Task: estimate the PET-OMat-S (machine-learned potential) result for hcp Al in P63/mmc (+0.5% biaxial strain in the (0001) plane).
Answer: softest optical mode frequency at q = 0 (negative if unstable) 121.9 cm-1

Q: What does PW91 give for PtPdSi2 in P21/m (-1.5% [100] uniaxial strain)?
A: The average DOS within approximately ±0.2 eV of the Fermi level is 0.235 states/eV per atom.